First-principles data

Q: What does DFT-HSE06 give for a hydrogen–hydrogen defect pair (Hᵢ–Hᵢ) in α-quartz silica (#154) (remark: the host may rearrange around H_i–H_i(-2))?
A: The ε(0/2−) − E_v is 7.29 eV and the E_c − ε(0/2−) is 0.49 eV.